Task: estimate the PW6B95-D3(BJ)//ωB97X-D3(BJ) result for Al(CH$_{3}$CH(CH$_{3}$)O)(CH$_{3}$)$_{2}$ + PH$_{3}$ → Al(CH$_{3}$)$_{2}$(PH$_{2}$) + CH$_{3}$CH(CH$_{3}$)OH (gas phase) (remark: the same calculation in ωB97M-V missed its lab check on activation energies; the saddle lies below the separated products).
Answer: activation enthalpy at 298 K (from separated reactants, singlet path) 67.4 kJ/mol